Calculated properties

Compound	Theory	Remark	Result
cyclo[C(CC)CCH(O)CHCHCH]* + * → cyclo[C(CC)CCH(O)CCHCH]* + H* over Mo(111)	harmonic transition-state theory on rev-vdW-DF2	this method missed its lab check on barriers	log10 of the forward rate coefficient in s⁻¹ at 200 °C 0.7; log10 of the forward rate coefficient in s⁻¹ at 300 °C 2.9; log10 of the forward rate coefficient in s⁻¹ at 400 °C 4.5; common logarithm of the rate constant of the back reaction in s⁻¹ per site, at 300 °C and unit coverages 4.0
the reaction RuOF4* + BH2* → RuOF3* + BH2F* on Ru(0001)	harmonic transition-state theory on r2SCAN+rVV10//rev-vdW-DF2	the same calculation in rev-vdW-DF2 missed its lab check on barriers	base-10 logarithm of the per-site forward rate constant in s⁻¹ at 200 °C and unit coverages 5.2; base-10 logarithm of the per-site forward rate constant in s⁻¹ at 300 °C and unit coverages 6.7; base-10 logarithm of the per-site forward rate constant in s⁻¹ at 400 °C and unit coverages 7.7